According to GFN1-xTB (tight binding), In3PAs2 (Pm) (Pm order with 44% unlike pairs) has a G_H of 14.55 GPa, a Hill-averaged Young's modulus of 40.27 GPa, a Poisson's ratio (Voigt–Reuss–Hill average) of 0.383, a Vickers hardness predicted by an empirical model of 2.197 GPa, a v_L (polycrystal) of 3.819 km s⁻¹ and a transverse sound velocity v_t of the polycrystalline aggregate of 1.661 km s⁻¹.
According to mBEEF, FePb2C6P6 (P-3) (remark: doubtful) has a directionally averaged hole effective mass (harmonic mean) of 0.913 m₀.
According to DFT-PBEsol, Y2Ga2Si2N (I4/mmm) has a density of states within about 0.2 eV of the Fermi energy of 0.417 states/eV per atom.
According to DFT-PBEsol, the hafnium tin oxide Hf3SnO8 (Cmmm) has a calculated minimum vertical band gap of 2.054 eV.
According to DFT-r2SCAN, VFe2Al intermetallic (Fm-3m) ((001)-plane biaxial strain: +1%, cell clamped out of plane) has a lowest zone-center optical phonon frequency (negative if imaginary) of 242.9 1/cm.
According to DFT-r2SCAN, the cobalt zinc silicide Co3Zn2Si (P-3m1) has a formation enthalpy of -0.16 eV per atom.
At the DFT-r2SCAN level, Cs2U2O7 (cesium diuranate) (C2/m) (biaxially strained by +1.5% in the (001) plane) shows a lattice parameter a of 14.79 Å, a b lattice parameter of 4.402 Å, a c of 7.469 Å, a theoretical density of 6.386 g cm⁻³, a mean distance to the closest neighbouring atom of 2.161 Å and a shortest O–X distance (X in the first shell) of 1.844 Å.
At the HSE06+D3 level, C18H10Br2N2 (P21/c) (remark: doubtful: two programs disagree under rVV10) shows a c of 8.076 Å.
At the DFT-r2SCAN level, ferroelectric lithium tantalate (under uniaxial strain of +1% in the [1-100] direction) (remark: doubtful) shows a directionally averaged hole effective mass (harmonic mean) of 2.311 m₀.
At the DFT-r2SCAN level, MoRh8 intermetallic (I4/mmm) (biaxially strained by -2% in the (001) plane) shows a (001) out-of-plane strain of 1.925 %.
According to DFT-r2SCAN, SrPd2CdAl intermetallic (I-4m2) has a calculated energy band gap of 0.00 eV.
According to DFT-r2SCAN, the lead yttrium niobium oxide Pb2YNbO6 (C2/m) has a theoretical density of 7.987 g cm⁻³, a mean distance to the closest neighbouring atom of 2.132 Å, a lattice parameter a of 10.03 Å, a b lattice parameter of 5.861 Å, a c of 5.972 Å and a conventional unit cell angle β of 125.0 deg.
At the DFT-PBEsol level, Be8CoIrAl2 intermetallic (P-4m2) (under uniaxial strain of +0.5% in the [100] direction) shows a calculated minimum vertical band gap of 0.621 eV.
According to DFT-PBEsol, GeSiC (Ima2) (under 4.5 GPa) has an atomic volume of 12.9 Å³/atom.
At the MS1 level, CaH2Te2 (P-3m1) (remark: doubtful: it includes the strain energy of another functional's geometry) shows a formation enthalpy of -0.53 eV per atom.
At the MACE-MPA-0 (machine-learned potential) level, MgIn2SiO6 (R-3) shows an atomic volume of 10.6 Å³/atom.